## perovskite SrHfO3 with 1 Zn for Hf and 1 O vacancy in 8 formula units, lowest arrangement found, stress-free, space group P1, pseudocubic axes a ≤ b ≤ c
DFT-PBEsol results
remark: not checked against measurements; includes local shifts around the defects
average polar shift of Hf in the a direction: 0.038 Å
average b-axis polar displacement of hafnium atoms: 0.013 Å
mean polar off-centring of hafnium along the c axis: 0.007 Å
P_ionic from formal oxidation states: 4.8 μC/cm2